First-principles data

Calculations on Ge substituting for Cu at the Σ5 (210)[001] symmetric tilt grain boundary in fcc Cu (one Ge atom per 0.14 nm² of boundary, pulled along its normal at 0 K with the lateral lattice held, 30-site bicrystal 3.6 Å across at its narrowest with boundaries 12 Å apart, strain counted from the clean bicrystal's length, tension positive) with RPBE (remark: not fully relaxed) yield a normal component of stress at 21% extension of 6.3 GPa.